* wurtzite gallium mononitride (P6₃mc), N on the Ga site (N_Ga), charge +3, spin 1/2, about Cs symmetry, nucleus: N with 3 Ga at 1.92 to 1.95 Å, with the most spin: DD-PBE0 on HSE06 geometries isotropic part of the nitrogen-14 hyperfine tensor 29.0 MHz, b(¹⁴N) in A∥ = a + 2b 38.4 MHz, e²Qq/h (¹⁴N) 4.42 MHz, Voronoi spin population of the atom 0.844 electrons
* β-Si3N4 (P63/m), C on N's site next to interstitial O, charge 0, spin 1/2, on the N site with 3 Si at a mean 1.74 Å, about Cs symmetry, nucleus: N with 3 Si at 1.72 to 1.74 Å, 4.01 Å from the atom with the most spin, mean of 2 alike: DD-PBE0 on HSE06 geometries isotropic part of the nitrogen-14 hyperfine tensor 1.11 MHz, b(¹⁴N) in A∥ = a + 2b 0.83 MHz, e²Qq/h (¹⁴N) -2.27 MHz, Voronoi spin population of the atom 0.013 electrons